Calculated properties

cubic TiMg6O8 (Fm-3m) was studied in PET-OMat-S (machine-learned potential), where its lowest zone-center optical phonon frequency (negative if imaginary) equals 181.5 cm^-1, its average lattice thermal conductivity at room temperature equals 10.18 W/(m·K) and its direction-averaged lattice contribution to the thermal conductivity at room temperature with every element isotopically pure equals 10.34 W/(m·K).
Na2InGaS4 (I-4) was studied in MS-PBEl, where its atomic volume equals 25.7 Å³/atom.
Within TM, InNi2Si2 (I4/mmm) (on the lattice of MgNi2Si2) is found to have a theoretical bandgap of 0.00 eV.
Within r2SCAN, monoclinic Au2RbKCs2P2 (Pm) is found to have a mass per unit volume of 5.388 g/cm^3, an average distance from each atom to its closest neighbor of 2.962 angstrom, a length of lattice vector a of 6.310 angstrom, a b of 6.502 angstrom, a lattice parameter c of 6.734 angstrom and an interaxial angle β in the conventional cell of 109.3 deg.
Within LDA, cubic GaPd2Mn (Fm-3m) is found to have an E_f of -0.32 eV per atom. As measured, it has a formation enthalpy of -218 kJ/mol (L21).
rhombohedral Rb4PI (R-3m) was studied in LAK, where its DOS near E_F (about ±0.2 eV) equals 0.491 states/eV per atom.
trigonal WNbSSe3 (P3m1) (4 GPa) was studied in rev-vdW-DF2, where its atomic volume equals 19.4 Å³/atom.
Within r2SCAN+rVV10, In4SSe (C2/m) is found to have a θ_D from elastic constants of 194.7 K.
CaAg3Si2 (Cmmm) was studied in vdW-DF2, where its theoretical bandgap equals 0.00 eV.
LuSc2S4 (C2/m) was studied in PBEsol, where its atomic volume equals 20.1 Å³/atom.
cubic MgS2 (Pa-3) (+2% (001) biaxial strain, out-of-plane dimension fixed) was studied in LDA, where its theoretical lowest direct band-gap energy E_dir equals 2.469 eV.
rhombohedral RuNaF6 (R-3) (under biaxial strain of -1% in the (0001) plane) was studied in r2SCAN, where its lowest zone-center optical phonon frequency (negative if imaginary) equals 85.26 cm^-1.
MnAu2 (I4/mmm) was studied in vdW-DF-cx, where its magnetization M equals 1.34 μB per atom. When MnAu2 (I4/mmm) is measured, the saturation moment per atom is 1.16 μB (tetragonal, in a saturating field, field-induced ferromagnetic state, extrapolated to infinite field and 0 K, magnetization).
Within HSE06, AuInSe2 (R-3m) is found to have an E_f of -0.42 eV per atom.
Within PBEsol, Ga2S2Te (I41md) (+1.5% biaxial strain in the (110) plane, other dimensions held) is found to have a theoretical lowest direct band-gap energy E_dir of 2.040 eV.
Within PBEsol, cubic Ag3Te (Pm-3m) is found to have an e-ph coupling constant of 0.450 and a mean free path of electrons at room temperature of 10.17 nm.